SiHI2 adsorbed on Si-terminated CoSi2(111) precovered with 4.0 (Cp) per nm², A = 1.49 nm² by rev-vdW-DF2 (remark: the layer rearranges into a higher form than its reference, and a lower one may exist) -> closest Si(ads)–Co(surf) contact 2.30 Å, shortest Si_ads–Si_surf distance 2.89 Å, longest I-Si bond length in the adsorbate 2.67 Å, intra-adsorbate Si–H bond length 1.49 Å